Q: What does r²SCAN give for NaBC (space group R3m)?
A: The r2SCAN-calculated ε_inf is 8.60.

Q: What does HSE06 give for tetragonal YBi₂O₄Br (space group P4/mmm, no. 123)?
A: The theoretical band gap Eg is 2.23 eV.